zincblende GaAs [F-43m], Zr at the Ga position, charge-neutral, 1 unpaired spin by HSE06 (partly with r2SCAN force constants) + T-matrix (remark: not checked against measurements; leaves out scattering by the defect's spin or reorientation; from a small supercell, whose images affect the defect strongly) -> lowest resonant phonon-scattering frequency, sharp or broad, from the scattering phase shifts 1.7 THz
amorphous indium gallium zinc oxide with an atomic ratio of In:Ga:Zn = 1:1:2, Zn atom (bonded to 5 O; to 4 O without the defect; 2.62 Å from the defect) at interstitial H (charge -1; as a hydroxyl; nearest metals Zn at 2.5 Å, Zn at 2.6 Å, Zn at 2.6 Å, Zn at 2.6 Å and In at 2.7 Å) by DFT-r2SCAN (remark: not checked against measurements; a learned potential made the glass; it may ionize in a larger cell; metals trap two of the electrons, and in HSE06 such forms are almost never as stable as charge +1; includes a lasting rearrangement of the glass; without the cell's charged background, about 0.2 eV higher per unit of positive charge; with the core hole its sign may differ) -> initial-state Zn 1s core-level binding energy shift relative to the Zn average in the defect-free film -0.75 eV, initial-state Zn 1s core-level shift (CLS) from the same atom's binding energy in the pristine structure -0.59 eV